DFT results

With r2SCAN on HSE06 geometries, we obtain for Mg on Si's site next to Si on C's site in 4H-SiC in P63mc (4H polytype, charge +1, spin 1/2, on the hexagonal site of Si and the quasi-cubic site of C, about Cs symmetry, nucleus: Si with 4 C at 1.88 to 1.89 Å, 5.0 Å from the atom with the most spin, mean of 2 alike) (remark: this charge is never the stable one) a net unpaired spin inside the atomic Voronoi polyhedron of 0.014 electrons.
With DD-PBE0 on HSE06 geometries, we obtain for the (Ta_Zr + Mg_Zr) complex in monoclinic zirconium(IV) oxide (charge 0, spin 1/2, about C1 symmetry, nucleus: Ta with 7 O at 1.87 to 2.29 Å, part of the defect, 4.26 Å from the atom with the most spin) (remark: this charge is never the stable one) a net unpaired spin inside the atomic Voronoi polyhedron of 0.000 electrons.